First-principles data

| crystal | space group | case | theory | remark | result | measured |
|---|---|---|---|---|---|---|
| VNb$_5$Sn$_2$ | No. 115 | +1.6% biaxial strain in the (100) plane | r2SCAN | doubtful: the cells may differ in a second way, such as a distortion that only some of them made, so their differences needn't come from the stated change | electronic DOS in a window of about ±0.2 eV centered on the Fermi energy 1.185 states/eV per atom; energy difference ΔE with respect to the unstrained lattice 3.398 meV per atom; average in-plane stress (tensile positive) 3.697 GPa | - |
| Ba$_2$AlO$_4$ | No. 139 | on the lattice of Ba2InO4 | r2SCAN+D4 | - | electronic DOS in a window of about ±0.2 eV centered on the Fermi energy 0.931 states/eV per atom | - |
| NbMo$_3$C$_4$ | No. 42 | - | PBEsol | - | electronic DOS in a window of about ±0.2 eV centered on the Fermi energy 0.368 states/eV per atom | - |
| UFe3B2 | P6/mmm | - | SCAN+rVV10 | - | electronic DOS in a window of about ±0.2 eV centered on the Fermi energy 0.469 states/eV per atom | - |
| MgLa$_2$CoC | No. 123 | at 4 GPa | PBEsol | - | electronic DOS in a window of about ±0.2 eV centered on the Fermi energy 0.703 states/eV per atom | - |
| Pd$_2$Au$_3$CoIn$_3$ | No. 189 | at 5 GPa | revTPSS | - | electronic DOS in a window of about ±0.2 eV centered on the Fermi energy 0.357 states/eV per atom; spin polarization near E$_F$ -11.35 %; largest local magnetic moment (spin contribution) 1.662 μ_B | - |
| MnFe4Co4Ni | P4mm | -1.5% uniaxial strain along [110] | GAM | - | electronic DOS in a window of about ±0.2 eV centered on the Fermi energy 0.988 states/eV per atom; spin polarization near E$_F$ -61.22 %; largest local magnetic moment (spin contribution) 3.024 μ_B | - |
| V$_2$CSb | No. 194 | +3% biaxial strain in the (0001) plane | HISS+SOC | - | electronic DOS in a window of about ±0.2 eV centered on the Fermi energy 0.467 states/eV per atom | - |
| La3O | P6322 | on the lattice of Y3O | HSE06 | - | electronic DOS in a window of about ±0.2 eV centered on the Fermi energy 0.873 states/eV per atom | - |
| Pb$_2$Se$_3$ | No. 167 | +0.5% biaxial strain in the (0001) plane | r2SCAN+rVV10 | - | electronic DOS in a window of about ±0.2 eV centered on the Fermi energy 0.806 states/eV per atom; energy difference ΔE with respect to the unstrained lattice 0.190 meV per atom; average in-plane stress (tensile positive) 0.218 GPa | - |
| Cr$_5$Ga$_2$C$_3$ | No. 166 | at 12 GPa | PBEsol | - | electronic DOS in a window of about ±0.2 eV centered on the Fermi energy 0.892 states/eV per atom | - |
| NbPd$_2$ | No. 71 | at 3 GPa | r2SCAN | - | electronic DOS in a window of about ±0.2 eV centered on the Fermi energy 0.582 states/eV per atom; average electron speed at the Fermi level 5.799 10⁵ m/s | - |
| cobalt distannide | No. 140 | - | LDA (VWN) | - | electronic DOS in a window of about ±0.2 eV centered on the Fermi energy 0.516 states/eV per atom | - |
| HfTiMo2N2 | Pm | +6.75% shear strain between [001] and [010] | PBEsol | - | electronic DOS in a window of about ±0.2 eV centered on the Fermi energy 0.460 states/eV per atom; energy difference ΔE with respect to the unstrained lattice 29.25 meV per atom; shear stress 10.95 GPa | - |
| V$_2$CS | No. 194 | - | HSE06 | - | electronic DOS in a window of about ±0.2 eV centered on the Fermi energy 0.151 states/eV per atom; G$_{Hill}$ 84.71 GPa; Hill Young's modulus E$_H$ 224.6 GPa; elastic stiffness constant C$_{11}$ 307.5 GPa; elastic stiffness constant C$_{12}$ 222.1 GPa; elastic stiffness constant C$_{13}$ 123.4 GPa | - |
| mercury(I) iodide | No. 186 | at 0.5 GPa | rev-vdW-DF2 | doubtful | electronic DOS in a window of about ±0.2 eV centered on the Fermi energy 0.428 states/eV per atom; average electron speed at the Fermi level 3.410 10⁵ m/s | - |
| Pd$_5$Ni$_4$ | No. 71 | +2% uniaxial strain along [100] | PBEsol | - | electronic DOS in a window of about ±0.2 eV centered on the Fermi energy 1.596 states/eV per atom; spin polarization near E$_F$ -73.96 %; largest local magnetic moment (spin contribution) 0.802 μ_B; energy difference ΔE with respect to the unstrained lattice 2.619 meV per atom; σ (uniaxial, tension positive) 3.148 GPa | - |
| HfFeCo$_4$ | No. 216 | - | SCAN+rVV10 | - | electronic DOS in a window of about ±0.2 eV centered on the Fermi energy 0.709 states/eV per atom; spin polarization near E$_F$ -45.31 %; largest local magnetic moment (spin contribution) 3.034 μ_B | - |
| LaRu2GeSi | I4mm | +2.25% biaxial strain in the (001) plane | WC | - | electronic DOS in a window of about ±0.2 eV centered on the Fermi energy 0.454 states/eV per atom | - |
| ZrSc$_2$Pt$_3$Hg$_3$ | No. 38 | on the lattice of ZrSc2Pt3Zn3 | PBEsol | - | electronic DOS in a window of about ±0.2 eV centered on the Fermi energy 0.663 states/eV per atom | - |
| Al$_2$NbB$_4$ | No. 71 | - | PBEsol | - | electronic DOS in a window of about ±0.2 eV centered on the Fermi energy 0.232 states/eV per atom | - |
| Zn$_2$InSb$_2$ | No. 139 | +2.4% biaxial strain in the (110) plane | HSE12s | - | electronic DOS in a window of about ±0.2 eV centered on the Fermi energy 0.281 states/eV per atom; energy difference ΔE with respect to the unstrained lattice 4.724 meV per atom; average in-plane stress (tensile positive) 1.082 GPa | - |
| Al2Pd5U | I4/mmm | +1.5% (110) biaxial strain | r2SCAN | - | electronic DOS in a window of about ±0.2 eV centered on the Fermi energy 0.678 states/eV per atom; spin polarization near E$_F$ 69.22 %; largest local magnetic moment (spin contribution) 2.349 μ_B | - |
| Sc$_4$InSnC$_2$ | No. 187 | - | GAM | - | electronic DOS in a window of about ±0.2 eV centered on the Fermi energy 0.497 states/eV per atom | - |
| TiAlMo$_5$ | No. 42 | at 3 GPa | PBEsol | - | electronic DOS in a window of about ±0.2 eV centered on the Fermi energy 0.718 states/eV per atom | - |
| Nb$_4$V$_2$Mo$_3$ | No. 164 | -2% biaxial strain in the (0001) plane | OFR2 | - | electronic DOS in a window of about ±0.2 eV centered on the Fermi energy 1.081 states/eV per atom | - |
| Ti$_3$PbO | No. 221 | - | HSE06 | - | electronic DOS in a window of about ±0.2 eV centered on the Fermi energy 0.391 states/eV per atom; spin polarization near E$_F$ -3.73 %; G$_{Hill}$ 89.15 GPa; Hill Young's modulus E$_H$ 203.2 GPa; elastic stiffness constant C$_{11}$ 221.2 GPa; elastic stiffness constant C$_{12}$ 30.25 GPa | - |
| CaMgPt4 | F-43m | on the lattice of CaMgNi4 | r2SCAN | - | electronic DOS in a window of about ±0.2 eV centered on the Fermi energy 0.657 states/eV per atom | - |
| Sc2TiInO6 | R3 | - | LAK | - | electronic DOS in a window of about ±0.2 eV centered on the Fermi energy 0.368 states/eV per atom; spin polarization near E$_F$ 100 %; largest local magnetic moment (spin contribution) 0.794 μ_B | - |
| MnCo2Ge | Fm-3m | +3% biaxial strain in the (001) plane | PBEsol | - | electronic DOS in a window of about ±0.2 eV centered on the Fermi energy 0.341 states/eV per atom; average electron speed at the Fermi level 4.782 10⁵ m/s; spin polarization near E$_F$ 92.68 %; largest local magnetic moment (spin contribution) 3.023 μ_B; E$_{MCA}$ (positive: easy axis, negative: easy plane) -0.018 meV per atom; E$_{MCA}$/V (easy axis positive) -0.249 MJ/m³ | unstrained MnCo2Ge (Fm-3m): ordered moment 3.61 μB (for Mn, spin moment, neutron scattering) |
| Hf8NiPd | P4/mmm | +2% uniaxial strain along [110] | rMS-RPBEl | - | electronic DOS in a window of about ±0.2 eV centered on the Fermi energy 0.994 states/eV per atom | - |
| Cu$_4$Al | No. 166 | +1.8% shear strain between [0001] and [11-20] | WC | - | electronic DOS in a window of about ±0.2 eV centered on the Fermi energy 0.315 states/eV per atom; energy difference ΔE with respect to the unstrained lattice 0.609 meV per atom; shear stress 0.924 GPa | - |